DFT results

r2SCAN+D3(BJ)-ATM gives Al4CO4 (space group Cmc21) (+1% uniaxial strain along [010]) a lowest optical phonon at the zone centre (negative if imaginary) of 157.0 cm⁻¹, a mean electronic relative permittivity of 3.136 and a long-wavelength refractive index (mean over directions) of 1.771. Measurements on unstrained Al4CO4 (orthorhombic) find a refractive index of 1.985 (at 589 nm, least principal value).

HSEsol predicts that AlCl6Cs2Li (space group P-3m1) has a computed band gap of 6.05 eV.

PET-MAD-S 1.6 (machine-learned potential) gives Ba4OP2 (space group Cmce) (-1% equibiaxial strain in (001)) a volume of 31.5 Å³ per atom.

LDA predicts that MgPtSc (space group I4mm) has a volume of 17.7 Å³ per atom.

PET-OMat-S (machine-learned potential) gives Ca3MoO6 (space group R-3) an elastic constant C44 of 44.51 GPa, a Poisson's ratio (Hill average) of 0.301, a longitudinal speed of sound in a polycrystal of 6.814 km/s, a transverse speed of sound in a polycrystal of 3.637 km/s and an elastic Debye temperature of 499.6 K.

HSE predicts that Zn2SnTeSe3 (space group Cm) has a computed band gap of 1.00 eV.

r²SCAN predicts that O10Sr4Ti3 (space group I4/mmm) (+1% (001) biaxial strain, out-of-plane dimension fixed) (remark: without LO-TO splitting) has a top optical phonon of 732 cm⁻¹.

LDA gives Al3As8Ga4In (space group R3m) (remark: doubtful: it includes the strain energy of another functional's geometry) an energy of formation of -0.34 eV per atom.

sX-LDA gives CsK4H5 (space group C2/m) (-1% biaxial strain in the (001) plane) a computed smallest direct gap of 3.278 eV.

HSE predicts that InLuO8W2 (space group P-3m1) has an energy of formation of -2.34 eV per atom.

GGA-PBEsol gives CoPt3Si8 (space group Cmmm) (remark: without LO-TO splitting) a top optical phonon of 419 cm⁻¹.

r²SCAN gives K5AuI4 (space group C2/m) a volume of 43.2 Å³ per atom.

MACE-MPA-0 (machine-learned potential) gives MgSiAsP (space group I212121) an energy of formation of -0.37 eV per atom.

GGA-PBEsol predicts that InN3ScY (space group P3m1) (-2.25% equibiaxial strain in (10-10)) has a lowest optical phonon at the zone centre (negative if imaginary) of 108.1 cm⁻¹, a mean lattice thermal conductivity at 300 K of 11.20 W/(m K), a lattice thermal conductivity across the c axis at 300 K of 12.58 W/(m K), a lattice thermal conductivity along the c axis at 300 K of 8.421 W/(m K) and a mean lattice thermal conductivity at 300 K with a single isotope of each element of 11.20 W/(m K).

r²SCAN gives Zr2Se (space group P-3m1) a lowest optical phonon at the zone centre (negative if imaginary) of 133.3 cm⁻¹.

HISS gives AlAs5Ga2Tl2 (space group I-4m2) a volume of 25.1 Å³ per atom.

PET-OMAD-S (machine-learned potential) predicts that MoN2Zr (space group P-6) has a volume of 11.5 Å³ per atom.

r²SCAN gives H2INa (space group Pmmn) a mean electronic relative permittivity of 2.355 and a long-wavelength refractive index (mean over directions) of 1.535.

PET-OMat-S (machine-learned potential) gives hexagonal LiSbZn (space group P63mc) an energy of formation of -0.37 eV per atom.

r²SCAN predicts that Cu5S2SeTe2 (space group R3m) has a density of 5.783 g/cm³, a mean distance to the nearest neighbour of 2.338 Å, a lattice constant a of 3.793 Å and a mean distance from the Cu site to its 4 nearest neighbours of 2.388 Å.

LDA predicts that Br4I2Rb2Se (space group C2/m) (remark: doubtful) has a mean electron mass of 0.33 electron masses.

PBEsol+SOC predicts that Al3Mg2Rh (space group R-3m) has a computed band gap of 0.00 eV.

N12 gives Pd2Si4TiV (space group P4/mmm) a lowest optical phonon at the zone centre (negative if imaginary) of 89.77 cm⁻¹.

HSE gives CdCu2Se2SiTe2 (space group C2) a mean electron mass of 0.13 electron masses.